Simulation summary

## amorphous Si77Sr23 oxide
r²SCAN with HSE06's shift results
remark: a learned potential made the glass
theoretical Tauc gap: 6.46 eV
refractive index at 633 nm: 1.544

## a-Se47Sb40S13
r²SCAN with HSE06's shift results
remark: a learned potential made the glass; this method failed a lab check: Tauc gap, between like materials
theoretical Tauc gap: 1.45 eV